When MoO2Cl2 adsorbed on a full inhibitor layer of pyridine (bound by pyridine → C5H4N* + H*; 2.0 per nm²) on amorphous MoO3 with 4.1 OH per nm² (a model of molybdenum's native oxide) (1.46 nm² cell) is calculated with r2SCAN+rVV10 (remark: a structure isn't fully relaxed; its electronic state is in doubt; one patch of a glass that a learned potential made), the closest approach of the molecule's O to any surface H atom is 1.61 Å, the closest approach of the molecule's Mo to any surface O atom is 1.83 Å, the vertical distance of the precursor's Mo above the undisturbed layer's highest heavy atom is -1.8 Å and the q_Bader of the adsorbed molecule is -0.47 e.
We ran HSE06-D3(BJ)//r2SCAN+rVV10 on the reaction O-H* + Mo(MeCp)(CO)2(NO) → O-Mo(CO)2(NO)* + MeCpH (Mo(MeCp)(CO)2(NO) = dicarbonyl(methylcyclopentadienyl)(nitrosyl)molybdenum) at a full inhibitor layer of bis(dimethylamino)dimethylsilane (bound by SiMe2(NMe2)2 + H* → SiC4H12N* + C2H7N; 2.1 per nm²) on OH-terminated amorphous SiO2 (4.1 OH nm⁻²) (in-plane cell area 1.45 nm²) (remark: not checked against measurements; one patch of a glass that a learned potential made; the slab has a lower form) and found that its final-state energy with products adsorbed, relative to reactants at infinite separation is 0.13 eV and its overall reaction energy, separated reactants to separated products is 0.73 eV.
We ran r2SCAN+rVV10 on the reaction Ru(C5H5)(CO)2* + H2 → RuH(C5H5)(CO)2* + H* (with that H on an atom that held the fragment, and then RuC7H6O2 leaves to the gas) on amorphous Ta2O5 with 4.7 OH per nm² after RuCpEt(CO)2 chemisorption by O-H* + RuCpEt(CO)2 → O-Ru(C5H5)(CO)2* + C2H6 (in-plane cell area 1.27 nm²) (remark: one patch of a glass that a learned potential made; the slab has a lower form) and found that its H–O separation at the saddle point for the bond that forms is 2.06 Å, its Ru–H separation at the saddle point for the bond that forms is 2.27 Å, its H-H separation in the transition state, bond broken in the reaction is 0.76 Å, its lower bound on the imaginary frequency along the reaction coordinate at the transition state is 279 cm⁻¹ and its ΔE_ZPE of the transition state with respect to the isolated reactants is 0.08 eV.
When MoF6 adsorbed on GaN(0001) surface terminated by OH on three quarters of the top Ga and by H2O on the remaining quarter (in-plane cell area 1.05 nm²) is calculated with transition-state theory on optB88-vdW//r2SCAN+rVV10 (remark: not checked against measurements; includes a surface proton's move; the polar slab has an unscreened field; the slab has a lower form), the activation energy for molecular desorption from the Arrhenius equation at 250 °C is 1.45 eV, the log10 of the first-order rate constant for molecular desorption in s⁻¹ at 150 °C is 1.8, the log10 of the first-order rate constant for molecular desorption in s⁻¹ at 250 °C is 5.1, the log10 of the first-order rate constant for molecular desorption in s⁻¹ at 350 °C is 7.3 and the log10 of the first-order rate constant for molecular desorption in s⁻¹ at 450 °C is 8.9.